DFT results

formula	space group	case	functional	remark	result
Ag₂ZnSiTe₄	I4̄2m	-	r2SCAN meta-GGA	-	crystal density 5.678 g/cc; mean nearest-neighbor separation 2.622 Å; unit-cell edge length a 6.085 Å; unit-cell parameter c 12.95 Å; average distance from the Te site to its 4 nearest neighbors 2.695 Å
TaAl	P2₁3	-	TM	-	density of states within about 0.2 eV of the Fermi energy 0.803 states/eV per atom
Al₃Ga₂Sb₂As₃	Cm	-0.5% biaxial strain parallel to (001)	HSE06 hybrid DFT	-	theoretical band-gap energy 1.54 eV
Cs₂GeCl₂Br₂	I4/mmm	-	r2SCAN meta-GGA	-	cell volume per atom 36.2 Å³/atom
Mo₂Si₃C₅	R3m	-1.5% [0001] uniaxial strain, lateral dimensions fixed	r2SCAN meta-GGA	without LO-TO splitting	ω_max(Γ) 827 1/cm
orthorhombic ZnAs	-	at p = 12 GPa	r2SCAN meta-GGA	without LO-TO splitting	ω_max(Γ) 293 1/cm
Cd4HgSeTe4	I-4m2	-	HSE06 hybrid DFT	-	theoretical band-gap energy 1.03 eV
Ru₃TiAl₂	P3̄m1	-	BEEF-vdW	-	longitudinal acoustic velocity (polycrystalline average) 6.544 km/s; vt (polycrystal) 3.610 km/s; Debye temperature from elastic wave velocities 497.2 K
FeB	P-6m2	+2.25% biaxial strain in the (11-20) plane, other dimensions held	HSE06 hybrid DFT	-	min. optical phonon freq. at Γ (imag. as negative) 514.6 1/cm
Sr₃Lu₄O₉	R3	-	SevenNet-0 (machine-learned potential)	-	elastic modulus C44 40.53 GPa; polycrystalline Poisson's ratio ν (Hill average) 0.302; longitudinal acoustic velocity (polycrystalline average) 5.024 km/s; vt (polycrystal) 2.675 km/s; Debye temperature from elastic wave velocities 356.9 K
Ba₂AgAu₄Sb₃	P4̄m2	-	r2SCAN meta-GGA	-	min. optical phonon freq. at Γ (imag. as negative) -31.17 1/cm
YAgSeS	P3m1	SL with (m, n) = (1, 1)	DFT-LDA	doubtful: it includes the strain energy of another functional's geometry	formation energy per atom -1.28 eV per atom
ZrHfN2	Pmmn	-	PET-OMAD-S (machine-learned potential)	-	polycrystalline shear modulus in the Voigt-Reuss-Hill approximation 145.3 GPa; E_Hill 366.4 GPa; polycrystalline Poisson's ratio ν (Hill average) 0.261; longitudinal acoustic velocity (polycrystalline average) 6.486 km/s; vt (polycrystal) 3.689 km/s; Debye temperature from elastic wave velocities 539.7 K
Zn2SSe	P3m1	+2.25% uniaxial strain along [0001], other dimensions held	AM05	-	energy relative to the unstrained structure 3.997 meV atom⁻¹; σ_uniaxial (tensile > 0) 2.735 GPa
rock-salt InN	-	+6.75% shear, axes [110] and [001]	DFT-LDA	-	density of states within about 0.2 eV of the Fermi energy 0.029 states/eV per atom
Hf₂Nb₃Pt	R3̄m	-	PET-OMAD-S (machine-learned potential)	-	min. optical phonon freq. at Γ (imag. as negative) 67.39 1/cm